We ran rev-vdW-DF2 on SiH$_2$CH$_3$* dissociation to SiHCH$_3$* + H* on the CoSi(100) surface exposing both Co and Si and found that its r(Si···H) of the scissile bond in the transition structure is 2.21 Å, its modulus of the imaginary harmonic frequency of the transition structure on a rigid slab is 240 cm-1, its q$_{ads}$(TS), net Bader charge is 0.04 e and its zero-point energy contribution to the forward activation barrier is -0.08 eV.
We ran rev-vdW-DF2 on H transfer from adsorbed SiHF$_2$ to the Si/Ti-terminated C54-TiSi$_2$(131) surface (unit cell with a < b < c) to give SiF$_2$* and H* and found that its r(Si···H) of the scissile bond in the transition structure is 3.18 Å, its modulus of the imaginary harmonic frequency of the transition structure on a rigid slab is 339 cm-1, its q$_{ads}$(TS), net Bader charge is -1.07 e and its zero-point energy contribution to the forward activation barrier is -0.08 eV.
When SiHCl(a) → SiCl(a) + H(a) on the Rh(111) facet is calculated with rev-vdW-DF2 (remark: the saddle is mainly another motion than the bond's breaking), the r(Si···H) of the scissile bond in the transition structure is 1.52 Å, the modulus of the imaginary harmonic frequency of the transition structure on a rigid slab is 54 cm-1, the q$_{ads}$(TS), net Bader charge is 0.54 e and the zero-point energy contribution to the forward activation barrier is -0.02 eV.
We ran rev-vdW-DF2 on the reaction SiHF2* → SiF2* + H* on Si-terminated Mo3Si(110) and found that its r(Si···H) of the scissile bond in the transition structure is 2.81 Å, its modulus of the imaginary harmonic frequency of the transition structure on a rigid slab is 28 cm-1, its q$_{ads}$(TS), net Bader charge is -0.38 e and its zero-point energy contribution to the forward activation barrier is -0.05 eV.